## BiTl₂K in Fm3̄m
GGA-PBE results
unit-cell edge length a: 8.176 Å
ρ_calc: 7.984 g/cm3
nearest-neighbor distance averaged over all atoms: 3.540 Å
shortest interatomic distance d_min: 3.540 Å

## AlGa₃In₂As₆ in Pm, neutral As-on-In antisite defect (site 1 of 2), pure-element reservoirs, 24-atom supercell
DFT-LDA results
remark: doubtful: it includes the strain energy of another functional's geometry
ΔE_f: 1.57 eV

## SiSSe in P3m1, Ga incorporated on the Si sublattice, 1/9 substitution
PBEsol+D3(BJ) results
remark: doubtful: the moment doesn't fit the electron count, so bands are partly filled on this k-mesh
total spin moment per cell: 0.737 μB
largest atomic spin magnetic moment: 0.059 μB

## ZnMgO₂ in C2/m
GGA-PBE results
shortest interatomic distance d_min: 2.120 Å

## BaSrTiSnO6 in Pmmm
MACE-MPA-0 (machine-learned potential) results
K_0: 149 GPa

## In₂PAs in P3m1, neutral P vacancy, simulation box of 36 atoms
HSEsol results
remark: doubtful: the step to a band edge, which was taken from another method's bands, may not hold here
computed E_LUMO − E_HOMO: 0.000 eV

## wurtzite InN, (112̄0) surface, slab thickness = 3.6 Å
PW91 results
conduction band minimum below the vacuum level: 4.46 eV
observed: InN (P63mc): electron affinity 5.8 eV (approximate value)

## Si₃Ge₂Sn in Cm
r2SCAN meta-GGA results
ΔE_f: 0.10 eV/atom

## AlMnGe, slab model of the (001) surface, ~12 Å thick, outermost Al replaced by In
GGA-PBEsol results
work function φ: 4.63 eV

## CrMo₃N₄ in P6̄m2, Mn incorporated on the Cr sublattice, 1/4 substitution
GGA-PBEsol results
remark: doubtful
total spin moment per cell: 3.039 μB

## MoN in P6₃/mmc, neutral Mo vacancy (site 1 of 2), simulation box of 32 atoms
GGA-PBE results
density of electronic states g(E) within roughly 0.4 eV on either side of the Fermi level: 0.397 states/eV per atom

## In3Ga2P3As2 in Cm, neutral Ga vacancy (next to 3 As and 1 P), 30-atom cell, from the pure elements
PET-OMat-S+D3(BJ) (machine-learned potential) results
ΔE_f: 3.51 eV

## Hg₃CdTe₄ in P4̄3m, Li incorporated on the Cd sublattice, 1/4 substitution
r2SCAN meta-GGA results
energy of substitution: -0.37 eV

## MgCdSnSiO6 in R3, neutral Cd-on-Sn antisite, 70-atom cell
r2SCAN meta-GGA results
mean outward relaxation of the nearest neighbours around the defect: 0.104 Å
maximum host-atom displacement Δr_max: 0.160 Å

## GaInNAs in P3m1, (112̄0) surface, slab thickness = 3.8 Å
GGA-PBE results
nearest-neighbor distance averaged over all atoms: 2.051 Å
slab thickness between the outermost nuclei: 2.983 Å
shortest interatomic distance d_min: 1.848 Å

## Pd₃P in Pnma, (010) surface, slab thickness = 11.1 Å
GGA-PBEsol results
work function φ: 4.53 eV

## Ge2SiN4 in P21/m, S substituting for N (site 1 of 4), 1 in 16
GGA-PBE results
unit-cell edge length a: 8.110 Å
unit cell dimension b: 3.078 Å
unit-cell parameter c: 8.148 Å
average of the 3 shortest interatomic distances from the doping site: 2.224 Å
relative change in volume per atom: 6.162 %

## Cr4MnVO8 in F-43m
GGA-PBEsol results
remark: not the ground state
largest atomic spin magnetic moment: 4.135 μB
ΔH_mix relative to Cr₂VO₄ (Fd3̄m) and Cr₂MnO₄ (Fd3̄m): 3.795 meV per atom

## Ga₅P₄Sb in Imm2, (100) surface, slab thickness = 6.0 Å
GGA-PBE results
conduction band minimum below the vacuum level: 4.79 eV

## Ga2S3 in Imm2
HSE06 hybrid DFT results
computed band-gap energy: 2.63 eV
observed: Ga2S3 (Cc): band gap 3.4 eV

## HfZrTi2O8 in Amm2
HSE06 hybrid DFT results
remark: doubtful: it includes the strain energy of another functional's geometry
ΔH_mix relative to HfZr₃O₈ (Amm2) and HfTi₃O₈ (Amm2): 69.04 meV per atom

## GaInSSe in R3m
optB86b-vdW results
computed smallest direct gap: 0.712 eV

## Ga5P2As2Sb in R3m, (11-20) surface, 6.1 Å film
DFT-LDA results
VBM depth below vacuum: 5.22 eV

## AlGa₂P₂As in Imm2, (010) surface, slab thickness = 7.8 Å
PET-OMat-S (machine-learned potential) results
surface energy: 0.72 J m⁻²